Computed values

LiLaV2O7 (I-4m2, #119) was studied in DFT-PBEsol, where its mean atomic volume equals 11.6 Å^3/atom.

SnGeO4 (Cmmm, #65) (ε_biax = +2% in the (001) plane) was studied in PBE0@PBE, where its calculated bandgap energy equals 3.27 eV.

Within DFT-PBEsol, Cd2Mg3O5 (I-4m2, #119) (remark: doubtful) is found to have a c-axis length of 23.85 Å.

Within DFT-PBE, SnSiGe2 (I-42d, #122) (ε_biax = -1% in the (001) plane) is found to have an energy difference ΔE with respect to the unstrained lattice of 1.729 meV atom⁻¹ and a ⟨σ∥⟩ (tension positive) of -1.095 GPa.

HfVN2 (P-6m2, #187) was studied in LDA+SOC, where its N(E) within ~0.2 eV of EF equals 0.460 states/eV per atom and its average Fermi velocity equals 3.157 10⁵ m/s.

Within MACE-MPA-0 (machine-learned potential), lead zirconate titanate 50/50 (Pb2ZrTiO6) (Amm2, #38) is found to have a bulk modulus K of 65 GPa. In experiments on PbZr0.5Ti0.5O3 (alloy), the bulk modulus is 76 GPa (ceramic, sample possibly porous).

AlCdInO4 (R3m, #160) was studied in MACE-MPA-0+D3(BJ) (machine-learned potential), where its mean atomic volume equals 12.4 Å^3/atom.

Within DFT (LDA), Pb2TiNbSe6 (P-3m1, #164) is found to have a mean atomic volume of 23.3 Å^3/atom.